Formula & Symmetry & Case & Method & Remark & Equilibrium activation energy of diffusion by Si vacancies, from its most stable site (Ni-rich) [eV] & Equilibrium activation energy of diffusion by Si vacancies, from its most stable site (Si-rich) [eV] \\
\hline
NiSi2 & Fm-3m & dissolved Rh, rich limits set by the pure elements or spontaneous vacancies, ignoring other compounds & r²SCAN & this method missed its lab check; may not be converged with the cell's size; this route is in doubt & 1.95 & 2.56 \\